Calculated properties

At the RPBE level, GaPtSc in Pnma, #62 (remark: not checked against measurements) shows a λ of 0.474, a transport electron-phonon coupling constant λ_tr along a of 0.548, a transport electron-phonon coupling constant λ_tr along b of 0.481, a λ_tr along the c axis of 0.477 and a logarithmic average phonon frequency ω_log of 10.2 meV.

According to r2SCAN molecular dynamics, one impact of a neutral 25 eV Br atom on clean monoclinic HfO2(-111) surface (0° incidence, aim 0.1 Å from the highest Hf atom, line of flight 1.69 Å from O at 0 Å and 0.10 Å from Hf at −0.9 Å relative to the top, T_slab = 0 K) (remark: not checked against measurements; one trajectory, not a mean) has a substrate broken-bond count (final state) of 0.00.

According to rev-vdW-DF2, an ordered monolayer of the thiol C6H6S (R-SH → RS* + ½ H2, R = phenyl) on clean Ta(110) (areal density 3.72 nm⁻², 2-molecule supercell) (remark: this kind of calculation missed its lab check; a ring has leant over, and binds through its carbons; a packing with broken molecules is lower, so the layer may not last) has a monolayer thickness (top atom of the uncoated surface to top atom of the molecules, excluding H) of 4.4 angstrom.

At the optB86b-vdW on r2SCAN geometries level, vacancy-mediated migration of hafnium in Ni3Si in Pm-3m, #221 (starting from an Hf_Ni–V_Ni pair, whose minimum-energy arrangement puts Hf on the Si sublattice) (remark: not checked against measurements; an upper bound; activation energies built on it missed their lab check) shows a migration energy for three-dimensional diffusion of 1.14 eV and an energy of the highest solute–vacancy exchange transition state above the lowest-energy solute–vacancy pair of 0.13 eV.

At the harmonic transition-state theory on r2SCAN+rVV10//rev-vdW-DF2 level, the reaction Hf(N(CH3)2)3Cp(NH)* + H* → Hf(N(CH3)2)2Cp(NH)* + HN(CH3)2* on Hf/N-terminated HfN(100) (remark: the same calculation in rev-vdW-DF2 missed its lab check on barriers; a much lower path may exist; only an estimate, as no saddle converged) shows a log₁₀(k_1/s⁻¹), forward step, per site with θ = 1 for each adsorbed reactant, T = 200 °C of -9.5, a log₁₀(k_1/s⁻¹), forward step, per site with θ = 1 for each adsorbed reactant, T = 300 °C of -5.6, a log₁₀(k_1/s⁻¹), forward step, per site with θ = 1 for each adsorbed reactant, T = 400 °C of -2.9 and a common logarithm of the rate constant of the back reaction in s⁻¹ per site, at 300 °C and unit coverages of -1.5.

At the r2SCAN + T-matrix and Boltzmann transport level, As on O's site in rutile SnO2 in P42/mnm (charge +3, As relaxed off the site, like an interstitial beside a vacancy, no free-carrier scattering, 1e20 defects/cm³, averaged over directions) (remark: this method missed its lab check on dopants that give free carriers; the defect's scattering is probably a little low) shows a lattice thermal conductivity κ_L at 300 K for a boundary mean free path of 20 nm of 7.79 W/mK, a lattice thermal conductivity κ_L at 300 K for a boundary mean free path of 100 nm of 11.4 W/mK and a lattice thermal conductivity κ_L at 300 K for a boundary mean free path of 1000 nm of 15.7 W/mK.

According to DD-PBE0 on HSE06 geometries, indium-site iridium in bixbyite In2O3 in Ia-3, #206 (charge +1, spin 1/2, on the In site with 6 O at a mean 2.18 Å, about Ci symmetry, nucleus: In with 6 O at 2.11 to 2.22 Å, 3.83 Å from the atom with the most spin, mean of 4 alike) has a C_Q(¹¹⁵In) of -136 MHz and a Voronoi spin population of the atom of 0.001 electrons.

According to optB88-vdW//rev-vdW-DF2, *RhCl3 → *RhCl2 + *Cl on Rh(111) predosed with silicon to 9.9 atoms nm⁻² (1.01 nm² of surface per periodic cell) (remark: the same calculation in rev-vdW-DF2 missed its lab check on clean surfaces' barriers) has an E_TS relative to the gas-phase reactant of -6.20 eV.

According to RPBE, O substituting for N at the Σ3 (111)[1-10] symmetric tilt grain boundary in rock-salt TiN (Γ = 1/0.70 atoms/nm²) (remark: not checked against measurements) has an impurity segregation energy at the most favourable site with respect to a substitutional lattice site in bulk TiN (negative = exothermic) of -0.06 eV.

At the PBEsol on HSE06 geometries level, aluminum-site osmium in corundum (Al2O3) (charge +1, spin 1, about C1 symmetry, nucleus: Al with 6 O at 1.83 to 2.00 Å, 2.87 Å from the atom with the most spin) (remark: not fully relaxed; the isotropic part lacks core polarization) shows an isotropic hyperfine parameter a for ²⁷Al of 12.0 MHz and a ²⁷Al dipolar hyperfine coupling b (A_∥ = a_iso + 2b) of 1.01 MHz.

According to PBEsol ΔSCF on r2SCAN+rVV10 geometries, a Cl atom (bonded to 2 Zn of the surface) of the adsorbed product of the step SiCl3* → SiCl2* + Cl* (earlier: Si2Cl6 dissociates at its bond to SiCl3; SiCl3 = trichlorosilyl) on bare wurtzite ZnO(10-10) (coverage 0.75 per nm²) (remark: its lab check passed, but had no case like this; the product may have lower forms) has a Cl 2p3/2 core ionization energy (relative to the vacuum level of the surface with no adsorbate, calibrated using one experimental peak) of 203.47 eV.

According to HSE06-D3(BJ)//r2SCAN+rVV10, a neutral Y atom on Al's site in adsorbate-free AlN(10-10) (cell cross-section 1.23 nm² parallel to the surface) (remark: r2SCAN+rVV10 missed its lab check; includes a rearrangement of the surface) has a segregation energy, 6th atomic layer → 3rd atomic layer (negative = favourable) of -0.36 eV.